First-principles data

Formula & Symmetry & Functional & Shear elastic modulus [GPa] & Young modulus [GPa] & Poisson ratio (ν) & Mass per unit volume [g/cm3] & Bulk modulus under hydrostatic loading [GPa] & Elastic anisotropy (universal index) & observed \\
\hline
Mn$_{2}$PtGa & P4/mmm, no. 123 & r²SCAN & 57.9 & 152 & 0.31 & 10.7 & 135 & 1.6 & - \\
Pb$_{2}$YSbO$_{6}$ & C2/c, no. 15 & r²SCAN & 57.5 & 148 & 0.29 & 8.28 & 114 & 0.44 & - \\
Ba$_{2}$Co$_{2}$As$_{2}$N & P$\bar{1}$, no. 2 & r²SCAN & 32.9 & 82.7 & 0.26 & 6.19 & 55.7 & 0.60 & - \\
Mg$_{4}$MnRh$_{5}$ & P4/mmm, no. 123 & r²SCAN & 69.3 & 178 & 0.28 & 7.61 & 135 & 0.36 & - \\
Ba3Cu2O4Cl2 & Pmma & r²SCAN & 28.5 & 73.8 & 0.29 & 5.35 & 58.6 & 0.85 & density 5.44 g/cm³ (single crystal, 127 K, X-ray density, single-crystal X-ray diffraction) \\
Ba$_{2}$TbInSe$_{5}$ & Cmc2$_{1}$, no. 36 & r2SCAN+rVV10 & 23.1 & 58.3 & 0.26 & 5.85 & 39.8 & 0.51 & - \\
LaMnB$_{4}$ & Pbam, no. 55 & r²SCAN & 137 & 318 & 0.16 & 5.96 & 154 & 0.29 & - \\
YSeF & P4/nmm, no. 129 & r²SCAN & 52.1 & 133 & 0.28 & 5.84 & 98.7 & 0.26 & - \\
Hf3VRu4 & P4/mmm & r²SCAN & 103 & 267 & 0.29 & 12.8 & 215 & 0.26 & - \\
MnMoN$_{2}$ & Pbcm, no. 57 & r²SCAN & 126 & 325 & 0.29 & 7.39 & 252 & 1.4 & - \\
CrCl$_{2}$ & Pnnm, no. 58 & r2SCAN+U & 12.5 & 31.3 & 0.25 & 2.90 & 17.3 & 2.1 & density 2.88 g/cm³ (298 K) \\
Y$_{4}$C$_{7}$ & P2$_{1}$/c, no. 14 & r²SCAN & 68.0 & 172 & 0.26 & 4.58 & 120 & 0.30 & - \\
Zr$_{4}$PdSi & P4/mcc, no. 124 & r²SCAN & 52.6 & 139 & 0.32 & 6.97 & 130 & 0.22 & - \\
AgTeO$_{3}$ & P2$_{1}$/c, no. 14 & r²SCAN & 20.1 & 55.1 & 0.37 & 6.85 & 67.5 & 2.2 & - \\
V$_{9}$Se$_{8}$ & P1, no. 1 & r²SCAN & 41.1 & 99.8 & 0.22 & 5.65 & 58.0 & 0.63 & - \\
Sc2S3 & Fddd & r²SCAN & 41.8 & 102 & 0.22 & 2.89 & 61.5 & 0.11 & density 2.91 g/cm³ (orthorhombic, 298 K) \\
NbPdCu$_{4}$ & F$\bar{4}$3m, no. 216 & r²SCAN & 85.8 & 224 & 0.30 & 9.73 & 190 & 0.01 & - \\
VMoGaC & P6$_{3}$mc, no. 186 & r²SCAN & 123 & 306 & 0.24 & 7.59 & 198 & 0.32 & - \\
Bi2TeS2 & R3m & r2SCAN+rVV10 & 20.6 & 51.5 & 0.25 & 7.03 & 30.9 & 1.6 & - \\
RbNaLi$_{6}$Si$_{2}$O$_{8}$ & C2/m, no. 12 & r²SCAN & 42.9 & 107 & 0.25 & 2.90 & 70.9 & 0.16 & - \\
CsBaAsS$_{4}$ & Pnma, no. 62 & r2SCAN+rVV10 & 11.3 & 29.4 & 0.30 & 3.82 & 24.3 & 1.4 & - \\
NiS$_{3}$O$_{9}$ & Cc, no. 9 & r2SCAN+U & 15.3 & 39.2 & 0.29 & 2.75 & 29.9 & 1.1 & - \\
BaNiTeO$_{6}$ & P312, no. 149 & r2SCAN+U & 47.7 & 124 & 0.30 & 5.40 & 102 & 0.99 & - \\
La$_{2}$Pt$_{3}$Ge & Pmm2, no. 25 & r²SCAN & 18.5 & 52.6 & 0.42 & 11.4 & 99.6 & 3.8 & - \\